Within r²SCAN, interstitial F in amorphous InGaZnO4 of low density (5.24 g/cm³) (charge -1, as a fluoride ion, with F bonded to Zn at 1.96 Å, Zn at 1.98 Å) (remark: a learned potential made the glass) is found to have a highest harmonic wavenumber of the defect's atoms, with the host held of 448 cm-1 and a Bader charge of that F of -0.80 e.